Calculated properties

1. ZrTi2Nb2N5 (I4mm), As substituting for N (next to 5 Ti and 1 Zr), 1 in 25: DFT-r2SCAN average DOS within approximately ±0.4 eV of the Fermi level 0.338 states/eV per atom